| Formula | Space group | Case | Functional | Result |
|---|---|---|---|---|
| Ti9Os3Rh4 | Pm-3m | - | r2SCAN | density 9.90 g/cm³; cohesive energy 6.23 eV/atom; states at Fermi level 0.644 per eV per atom |
| MoNbO4 | Cmmm | - | r²SCAN+U | formation energy -2.6 eV/atom |
| CuLi3MnP2 | P4/nmm | - | r2SCAN | magnetic moment 0.0 μB/atom |
| K2N4TaV | C2221 | nonmagnetic calculation | r²SCAN+rVV10 | density 4.45 g/cm³; cohesive energy 5.33 eV/atom |
| HgPbSr2 | Fm-3m | - | r2SCAN | density 7.28 g/cm³; energy above competing phases -64 meV/atom; cohesive energy 2.44 eV/atom |
| Co2O5Sr2 | C2 | - | r²SCAN+U | formation energy -2.0 eV/atom |
| Li5O5Ta | I-4 | - | r2SCAN | magnetic moment 0.0 μB/atom |
| CuFe3O6 | R3 | - | r²SCAN+U | formation energy -1.4 eV/atom |